* 2H-tungsten disulfide (P63/mmc), niobium at the tungsten position next to nitrogen at the sulfur position, 2H polytype, at the measured lattice, charge 0: r2SCAN meta-GGA (remark: such values missed their lab check, which had only other elements) W 4f ΔBE (initial state, defective minus perfect crystal, 2-atom average at 2.4 Å from the defect center) -0.12 eV, defect-induced change in the 2p binding energy of one sulfur atom 2.4 Å from the center of the defect (initial-state model, relative to the perfect crystal) -0.57 eV, S 2p ΔBE (initial state, defective minus perfect crystal, 2-atom average at 2.7 Å from the defect center) -0.37 eV, S 2p ΔBE (initial state, defective minus perfect crystal, 2-atom average at 3.2 Å from the defect center) -0.39 eV, W 4f ΔBE (initial state, defective minus perfect crystal, 2-atom average at 3.4 Å from the defect center) -0.15 eV, S 2p ΔBE (initial state, defective minus perfect crystal, 2-atom average at 3.4 Å from the defect center) -0.16 eV